Q: What does harmonic transition-state theory on RPBE//rev-vdW-DF2 give for the reaction Rh(EtCp)(chd)* → Rh(cyclo[CH2CHCHCHCHCH])(EtCp)* + H* on Rh(111) precovered with 7.6 O per nm² (1.57 nm² cell, chd: 1,3-cyclohexadiene) (remark: the layer rearranges into a lower form than its reference; includes a transfer of charge that depends on the cell, and is probably overstated; the layer has a lower arrangement that the search missed; counts from the reactant's rearranged layer; the top may be too high, as its layer is in a higher form than the reactant's; the search may have missed a lower arrangement of the layer; may be too fast, as any rise to the separated fragments isn't counted)?
A: The base-10 logarithm of the forward reaction rate constant in s⁻¹ at 200 °C is 7.8, the base-10 logarithm of the forward reaction rate constant in s⁻¹ at 300 °C is 8.6 and the base-10 logarithm of the forward reaction rate constant in s⁻¹ at 400 °C is 9.2.

Q: What does harmonic transition-state theory on rev-vdW-DF2 give for the reaction Ru(dmbd)(CO)3* → Ru(CO)3* + dmbd* on Ru(10-15) precovered with 5.9 CO per nm² (1.69 nm² cell, dmbd: 2,3-dimethylbutadiene) (remark: this method missed its lab check on clean surfaces' barriers; no saddle was found on the path; may be too fast, as any rise to the separated fragments isn't counted)?
A: The base-10 logarithm of the forward reaction rate constant in s⁻¹ at 200 °C is 3.3, the base-10 logarithm of the forward reaction rate constant in s⁻¹ at 300 °C is 5.4 and the base-10 logarithm of the forward reaction rate constant in s⁻¹ at 400 °C is 6.8.

Q: What does harmonic transition-state theory on RPBE//rev-vdW-DF2 give for formation of cyclo[CCH(O)CH2CH2CCHCH2CH2]* and H* from cyclo[CCH(O)CH2CH2CHCHCH2CH2]* on the Ir(100) facet?
A: The base-10 logarithm of the forward reaction rate constant in s⁻¹ at 200 °C is 12.5, the base-10 logarithm of the forward reaction rate constant in s⁻¹ at 300 °C is 12.6, the base-10 logarithm of the forward reaction rate constant in s⁻¹ at 400 °C is 12.7 and the log10 of the reverse reaction rate per site in s⁻¹ at unit coverages and 300 °C is 7.1.

Q: What does harmonic transition-state theory on rev-vdW-DF2 give for the reaction MoO2I2* + H* → MoO2I* + HI* on Mo(321) precovered with 10.8 H per nm² (1.11 nm² cell) (remark: this method missed its lab check on clean surfaces' barriers; the layer rearranges into a higher form than its reference, and a lower one may exist; it may split as it lands; the path's real top is probably higher; only an estimate, as no saddle converged; may be too fast, as any rise to the separated fragments isn't counted)?
A: The log10 k_fwd (s⁻¹ per site, unit coverages) at 200 °C is -9.4, the log10 k_fwd (s⁻¹ per site, unit coverages) at 300 °C is -5.3 and the log10 k_fwd (s⁻¹ per site, unit coverages) at 400 °C is -2.5.